Compound & System & Theory & Remark & Ground-state Bader charge of Ru [e] & Bader charge on core-ionised Ru, counting the hole's positive charge [e] \\
\hline
bare Ru(0001) & surface Ru atom (bonded to 9 Ru, and to 2 C of the adsorbate; 0.2 Å above the adsorbate-free surface's top heavy atom) beside the adsorbed product of the step Ru(dmbd)(CO)3 → Ru(dmbd)(CO)2* + CO* (dmbd = 2,3-dimethylbutadiene), coverage 0.99 per nm² & r²SCAN on r²SCAN+rVV10 geometries & the product may have lower forms & 0.17 & -0.14 \\